r2SCAN+rVV10 gives Y2Sn in Pnma an interfacial adhesion work W_adh with Mg(0001) at the r²SCAN+rVV10 level of 1.60 J/m^2 and a r2SCAN+rVV10 wetting ratio with Mg(0001) of 1.131.

r2SCAN+rVV10 gives rock-salt vanadium carbide in Fm-3m an interfacial adhesion work W_adh with Mg(0001) at the r²SCAN+rVV10 level of 1.83 J/m^2, a r2SCAN+rVV10 interfacial energy with Mg(0001) of 0.59 J/m^2 and a r2SCAN+rVV10 wetting ratio with Mg(0001) of 1.294.

r2SCAN+rVV10 gives cubic MgSr3O in Pm-3m an interfacial adhesion work W_adh with Mg(0001) at the r²SCAN+rVV10 level of 1.02 J/m^2 and a r2SCAN+rVV10 wetting ratio with Mg(0001) of 0.717.

r2SCAN+rVV10 predicts that tetragonal Tc2LaGe2 in I4/mmm (partner: Mg(0001)) has an interfacial adhesion work W_adh with Mg(0001) at the r²SCAN+rVV10 level of 1.77 J/m^2, a r2SCAN+rVV10 wetting ratio with Mg(0001) of 1.246 and a r2SCAN+rVV10 interfacial energy with Mg(0001) of 0.39 J/m^2.

r2SCAN+rVV10 predicts that ScHf5N6 in C2/m has an interfacial adhesion work W_adh with Mg(0001) at the r²SCAN+rVV10 level of 1.32 J/m^2.

r2SCAN+rVV10 gives La2AlSb4 in P-4m2 (partner: Mg(0001), face: (0 0 1)) an interfacial adhesion work W_adh with Mg(0001) at the r²SCAN+rVV10 level of 1.19 J/m^2 and a r2SCAN+rVV10 wetting ratio with Mg(0001) of 0.838.

r2SCAN+rVV10 gives orthorhombic Hf3S in Cmcm an interfacial adhesion work W_adh with Mg(0001) at the r²SCAN+rVV10 level of 1.74 J/m^2, a r2SCAN+rVV10 interfacial energy with Mg(0001) of 0.59 J/m^2 and a r2SCAN+rVV10 wetting ratio with Mg(0001) of 1.232.

r2SCAN+rVV10 gives bcc vanadium (partner: Mg(0001), face: (1 1 0)) an interfacial adhesion work W_adh with Mg(0001) at the r²SCAN+rVV10 level of 2.73 J/m^2, a r2SCAN+rVV10 wetting ratio with Mg(0001) of 1.928 and a r2SCAN+rVV10 interfacial energy with Mg(0001) of 0.90 J/m^2.